First-principles data

PBEsol gives Rh3Cr(100) surface in I4/mmm (5.6 Å thick film) a magnetic moment of 0.50 μ_B/atom. r²SCAN+SOC gives a neutral vacancy on the Ge sublattice (site 2 of 4) in ordered Sn0.5Si2.5Ge2C in P3m1 (36-atom host supercell) a DOS near EF (about ±0.4 eV) of 0.156 states/eV per atom. PBEsol gives a P substitutional on Se in tiemannite (mercury(II) selenide) (1 of 27 replaced) a theoretical energy gap between occupied and unoccupied states of 0.000 eV. HSE06 gives the (001) face of scheelite-type potassium tetraoxoruthenate(VII) (12.6 Å thick film) an ionisation energy of 6.48 eV. r2SCAN predicts that GaIn6P4As3 in Cm has a theoretical widest DOS gap near the Fermi level EF of 0.614 eV and a theoretical energy gap between occupied and unoccupied states of 0.614 eV. r2SCAN gives a Pt substitutional on Ru (next to 6 Ru and 8 Ti) in Ru3Ti2Sc in P4/mmm (1 of 12 replaced) a DOS near EF (about ±0.4 eV) of 0.281 states/eV per atom. r2SCAN predicts that neutral Co on the Nb site in GaCoRhNb in I-4m2 (32-atom host supercell, chemical potentials taken from the elemental phases) has an E_f of 1.60 eV. r²SCAN+D3(BJ)-ATM predicts that RuZr6Te2 in P31m has a DOS near EF (about ±0.4 eV) of 0.730 states/eV per atom. HSE06 predicts that MgBaS2(100) surface in Pnma (14.3 Å thick film) has an E_vac − E_CBM of 3.52 eV. BEEF-vdW gives the (100) surface of KHSe3 in P-1 (12.6 Å film) an ionisation energy of 4.95 eV. HSEsol gives MoAgLiO4(100) surface in I-4 (7.6 Å thick film) a theoretical minimum vertical band gap of 4.470 eV. optB88-vdW predicts that In3BN4 in P-43m has a theoretical energy gap between occupied and unoccupied states of 0.000 eV. r²SCAN+D3(BJ) gives an Al substitutional on Se (site 1 of 2) in epsilon-indium(II) selenide in P-6m2 (1 of 16 replaced) a lattice parameter a of 4.056 Å, a length of lattice vector c of 16.33 Å, an average distance from the impurity site to the 3 nearest atoms of 2.686 Å and a relative change in volume per atom of -1.635 %. r2SCAN predicts that Al5Co2Ru3 in P2/m has a mean bond length at the Ru site for 8-fold coordination of 2.550 Å. Measurements on bulk In0.5Ga0.5Sb (alloy, F-43m) find a band gap of 0.43 eV. HSE06 gives ordered In0.5Ga0.5Sb(010) surface in Pmc21 (7.7 Å thick film) a theoretical bandgap energy of 1.03 eV. HSE06 gives a Bi substitutional on Sb in Pd6Ca2Sb3 in P31m (1 of 9 replaced) a ΔE_sub of 0.77 eV.